Computed values

Crystal  Space group  Theory  Remark  Result
Zr2Zn  Cmcm, orthorhombic  r²SCAN  -  average Bader charge of Zr 0.61 e; average Bader charge of Zn -1.23 e
LaSc3  P-6m2, hexagonal  r²SCAN  -  average Bader charge of La -0.28 e
Rb3Zn2VF9  P-3m1, trigonal  r2SCAN+U  -  net magnetization 0.20 Bohr magnetons per atom
RaFeN3  Cmcm, orthorhombic  HSE  -  calculated energy band gap 1.80 eV
ordered Rb1.5Na0.5AgAs  Pm, monoclinic  r2SCAN+rVV10  -  energy separation ΔE to the next valence band 0.14 eV
CeAgSi2  Cmcm, orthorhombic  r²SCAN  -  per-atom electron population of the occupied Ce(5d) states 2.4; mean energy of the filled cerium 5d states measured from the Fermi level -2.70 eV; per-atom electron population of the occupied Ce(4f) states 1.1; mean energy of the filled cerium 4f states measured from the Fermi level -0.47 eV; per-atom electron population of the occupied Ag(4d) states 9.7; mean energy of the filled silver 4d states measured from the Fermi level -5.69 eV
PrUO4  R-3m  r2SCAN+U  4f levels left out  distance to the convex hull 0.0 meV per atom; mass density 8.86 g/cm3; total mag. moment w/o 4f contribution 0.00 μB per formula unit
Cs2AgPuCl6  Fm-3m, cubic  r2SCAN+U  -  mean atomic volume 32.1 Å3/atom